Formula & System & Theory & Remark & Quadrupole coupling C_Q of ¹⁷O [MHz] & Field-gradient asymmetry η \\
\hline
amorphous indium gallium zinc oxide with an atomic ratio of In:Ga:Zn = 10:1:1 & O atom (of a hydroxyl; neighbours Ga at 1.94 Å (which has 5 O), In at 2.31 Å (4 O), In at 2.52 Å (6 O); H at 0.992 Å; 0.99 Å from the defect) at interstitial H (charge -1; as a hydroxyl; nearest metals Ga at 2.5 Å, In at 2.7 Å, In at 2.9 Å, In at 2.9 Å and In at 2.9 Å) & HSE06 on r2SCAN geometries & such values missed their lab check; a learned potential made the glass; metals trap two of the electrons, and in HSE06 such forms are almost never as stable as charge +1 & -4.88 & 0.68 \\